r2SCAN+rVV10//rev-vdW-DF2 predicts that the deposition of solid Rh from RhH(PF₃)₄ vapor and 9/2 equiv of O₃ gas with release of 4 POF₃, 9/2 O₂ and 1/2 H₂O as gases (remark: this method missed its lab check, putting depositions too far uphill) has a ΔEel for the reaction of -19.09 eV, a ΔG at 200 °C with each gas at 1 bar of -21.22 eV, a ΔG at 300 °C with each gas at 1 bar of -21.68 eV and a ΔG at 400 °C with each gas at 1 bar of -22.12 eV. r2SCAN+rVV10 predicts that a tetragonal P4mm BaTiO₃(001) ferroelectric capacitor with Fe(001) electrodes under short-circuit boundary conditions (16 cation planes thick, ending in TiO2 below and BaO above, bcc Fe strained to fit the film, abrupt single-domain model, polarized away from the top interface, reached by spontaneous reversal from the opposite polarity, planes counted from the interface that the polarization points away from) (remark: not checked against measurements) has a layer-averaged cation Bader charge (cation layer 7) of 1.56 e, a layer-averaged cation Bader charge (cation layer 8) of 2.29 e, a layer-averaged cation Bader charge (cation layer 9) of 1.56 e, a layer-averaged cation Bader charge (cation layer 10) of 2.29 e, a layer-averaged cation Bader charge (cation layer 11) of 1.56 e and a layer-averaged cation Bader charge (cation layer 12) of 2.29 e. HISS predicts that oxygen interstitial defect in a-In-Zn-O, In/Zn = 1/2 (at a site where it rests at charge 0 as a peroxide ion, with O bonded to Zn at 1.97 Å, Zn at 2.08 Å, and O bonded to In at 2.13 Å, In at 2.23 Å, Zn at 2.42 Å, Fermi level at the conduction band minimum, against ½O2) (remark: a learned potential made the glass; not checked against measurements, and a related check on crystals missed; one site in one model; includes a lasting rearrangement of the glass) has a ΔEf (charge -2) of -0.97 eV. harmonic transition-state theory on rev-vdW-DF2 gives the reaction Ni(CH2CHCH2)2* → Ni(CH2CHCH2)* + CH2CHCH2* on Ni-terminated δ-Ni2Si(100) (axes b < a < c) (remark: this method missed its lab check on barriers) a log10 kf(200 °C) in s⁻¹ of 9.6, a log10 kf(300 °C) in s⁻¹ of 10.2 and a log10 kf(400 °C) in s⁻¹ of 10.6. optB86b-vdW on r2SCAN geometries gives an antimony atom occupying a titanium lattice site (Sb_Ti) in cubic TiC (space group Fm3̄m, no. 225) (remark: not checked against measurements) a heat of solution of antimony (references: bulk Sb and bulk Ti) of 7.10 eV. r2SCAN predicts that an O atom (bonded to 2 Ga and 1 Zn; 3.21 Å from the defect) at an O vacancy holding two H (charge 0; as two H on metals; the missing O was bonded to 2 Ga and 2 Zn; nearest metals Ga at 2.2 Å, Ga at 2.4 Å, Zn at 2.5 Å, Zn at 2.6 Å and Ga at 3.6 Å) in amorphous ternary oxide containing gallium and zinc in a mole ratio of 2 to 1 (remark: such values missed their lab check; a learned potential made the glass) has a C_Q (e²qQ/h) of ¹⁷O of 5.16 MHz and an electric-field-gradient (EFG) asymmetry η of 0.41. RPBE//rev-vdW-DF2 gives the reaction Cu(dmap)2* + H* → Cu(dmap)* + Hdmap* on Al/Cu-terminated θ-CuAl2(101) (Hdmap: 1-dimethylamino-2-propanol, dmap: 1-dimethylamino-2-propoxide) (remark: this method puts whole depositions too far uphill; a bond is so stretched that an adsorbate may be little more than its pieces) a reaction energy with each species adsorbed separately of -0.30 eV. RPBE//rev-vdW-DF2 predicts that the reaction Rh(acac)2* + H* → Rh(acac)* + Hacac* on Al/Rh-terminated RhAl(110) (Hacac: acetylacetone (enol), acac: acetylacetonate) (remark: the saddle is only one stage's, and another may be higher; a lower path, on which other bonds change too, may exist; the barrier may be far too high, as the path may not begin at the reactant's lowest pose; DFT didn't follow the whole path) has a ΔE‡ from the separately adsorbed reactants of 1.29 eV. r2SCAN+rVV10 predicts that a shorted capacitor of polar (Pca21) Hf0.5Zr0.5O2 (001) between O-ended IrO2(100) electrodes (8 cation planes thick, ordered alloy, rutile IrO2 strained to fit the film, abrupt single-domain model, polarization counted from cubic fluorite, with 1 O removed for each outermost cation at its top interface, polarized toward the top interface, planes counted from the interface that the polarization points away from) (remark: not checked against measurements; some inner layers became tetragonal or distorted; an electrode reconstructed) has a layer-averaged cation Bader charge (cation layer 7) of 2.66 e and a layer-averaged cation Bader charge (cation layer 8) of 2.42 e. r2SCAN gives an O atom (bonded to 4 In; 2.72 Å from the defect) at interstitial H (charge -1; as a hydroxyl; nearest metals Zn at 2.5 Å, In at 2.6 Å, In at 2.8 Å, In at 2.9 Å and In at 3.3 Å) in amorphous In-Ga-Zn oxide (In:Ga:Zn = 10:1:1) (remark: not checked against measurements; a learned potential made the glass; it may ionize in a larger cell; metals trap two of the electrons, and in HSE06 such forms are almost never as stable as charge +1; without the cell's charged background, about 0.2 eV higher per unit of positive charge; with the core hole its sign may differ) an O 1s XPS binding energy shift (initial-state approximation) referenced to the mean of all O sites in the defect-free film of 0.02 eV and an initial-state oxygen 1s core-electron binding energy minus that of the same atom without the defect of -0.12 eV. r2SCAN gives a palladium interstitial (Pdᵢ) in tetragonal WSi₂ (space group I4/mmm, no. 139) a net Bader charge of palladium of -2.50 e, a Pd site moment, m(Pd) of 0 μB, a relaxation volume of 25.1 Å^3, a minimum Pd-Si distance of 2.16 Å and a minimum Pd-W distance of 2.66 Å. r2SCAN on r2SCAN+rVV10 geometries predicts that a free film of body-centred tetragonal (P42/mnm) GaN (adsorbate-free, bulk and surface energy contributions only) (remark: the same calculation in r2SCAN+rVV10 missed its lab check; rough under about 2 nm) has a thickness below which it is more stable than the wurtzite (P63mc) phase (at that phase's density) of 1.5 nm.